Y3PtZn2 (space group P-3m1), neutral H interstitial, 36-atom cell | WC | average DOS within approximately ±0.4 eV of the Fermi level: 0.620 states/eV per atom
tetragonal V5Se4(101) slab (space group I4/m, #87), thickness t = 12.3 Å | PBEsol | surface energy σ: 1.52 J/m²
tetragonal CoIr4(110) slab (space group I4/m, #87), thickness t = 4.2 Å | HSE12s | net magnetization: 1.36 μB per atom
hexagonal Al2O3(10-10) slab (space group P63/mmc, #194), thickness t = 10.5 Å | r2SCAN | surface energy σ: 1.69 J/m² [measured: Al2O3 (phase not stated): mean surface energy = 0.905 J/m² (polycrystal)]